Task: estimate the r2SCAN result for SrYb(OH)2Cl2 (P3m1, No. 156).
Answer: density-of-states mass of conduction electrons 0.45 m₀, N_c at 300 K 7.6e+18 cm^-3, gap to the next-higher conduction band 1.00 eV and energy spacing of the two uppermost valence bands 0.00 eV

Q: What does r2SCAN shifted to the HSE06 gap give for Ca2LuRuO6 (P21/c)?
A: The refractive index (589 nm, nearly ⊥ bc plane) is 2.39, the refractive index n along [010] at λ = 589 nm is 2.43 and the refractive index at 9° from [001] at a wavelength of 589 nm is 2.45.

Task: estimate the r2SCAN result for Rh2PtGe4 (C2/m, No. 12).
Answer: bare intraband plasma frequency ħω_p 4.24 eV, minimum principal-axis bare plasma energy ħω_p,min 3.02 eV, lowest bulk plasmon energy 19.73 eV, solar absorptance of an opaque sample 47 %, VLT (10 nm film) 24 % and energy width ΔE of the hyperbolic window 0.00 eV

Q: What does r2SCAN give for RbRa4F10 (I4/mmm, No. 139)?
A: The spin polarization of the current is -100 %.

Task: estimate the r2SCAN+rVV10 result for C13H20O2 (Cc, No. 9).
Answer: distance to the convex hull 128 meV per atom, cohesive energy per atom 4.56 eV/atom and mass density 1.21 g/cc

Q: What does r2SCAN give for BaRhPdSi2 (I-4m2)?
A: The bare intraband plasma frequency ħω_p is 4.01 eV, the minimum principal-axis bare plasma energy ħω_p,min is 2.99 eV, the lowest bulk plasmon energy is 11.66 eV, the localised surface plasmon Q factor (−ε_1/ε_2) for 633 nm light is 0.54, the solar absorptance of an opaque sample is 46 % and the VLT (10 nm film) is 42 %.

Q: What does r2SCAN+rVV10 give for CsNaTlSb (R3m, No. 160)?
A: The m_e* is 0.40 m₀.

Task: estimate the r2SCAN result for Sr3V2O3S4 (P63, No. 173).
Answer: Sr-site V_zz 5.73 ×10²¹ V/m², quadrupole asymmetry parameter for strontium 0.44, abs(C_Q) for Sr 42.2 MHz, highest nuclear quadrupole resonance frequency of strontium 6.93 MHz, O-site V_zz -1.97 ×10²¹ V/m² and quadrupole asymmetry parameter for oxygen 0.67

Q: What does r2SCAN+rVV10 give for Ag2Br3Cl6 (C2/c, No. 15)?
A: The formation energy is -0.34 eV/atom.

Task: estimate the r2SCAN result for CdZnO2 (P3m1).
Answer: Bader partial charge averaged over Cd sites 1.26 e, Bader partial charge averaged over Zn sites 1.25 e and Bader partial charge averaged over O sites -1.26 e

Task: estimate the r2SCAN result for YSc3Al8 (P3m1, No. 156).
Answer: 4d orbital population per Y atom (occupied states) 2.3, barycentre of the filled part of the Y 4d band referenced to the Fermi energy -1.95 eV, 3d orbital population per Sc atom (occupied states) 1.9, barycentre of the filled part of the Sc 3d band referenced to the Fermi energy -1.39 eV, 3p orbital population per Al atom (occupied states) 2.3 and barycentre of the filled part of the Al 3p band referenced to the Fermi energy -3.32 eV

Task: estimate the r2SCAN+rVV10 result for RbAgIBr6 (Imm2, No. 44).
Answer: effective mass of electrons along the crystallographic c axis 0.89 m₀, electron mass parallel to the b-axis 2.5 m₀ and electron effective mass along a 11 m₀

Task: estimate the r2SCAN+rVV10 result for In2SiS3 (P-1).
Answer: single-crystal elastic constant C44 8.3 GPa, single-crystal elastic constant C55 11.2 GPa, single-crystal elastic constant C66 4.0 GPa, single-crystal elastic constant C14 -0.7 GPa, single-crystal elastic constant C15 -9.1 GPa and single-crystal elastic constant C16 2.2 GPa

Q: What does r2SCAN give for Sr3Zn2Ga4 (C2/m)?
A: The formation energy is -0.47 eV/atom.

Task: estimate the r2SCAN result for Pb3(SeO3)2Cl2 (C2/c, No. 15).
Answer: effective mass of electrons at an angle of 21° to [10−1] 0.60 m₀ and effective electron mass m*_e (⊥ to that direction) 0.43 m₀

Task: estimate the r2SCAN+U result for trirutile-type Li2MoF6 (P42/mnm).
Answer: m_e* 16.00 m₀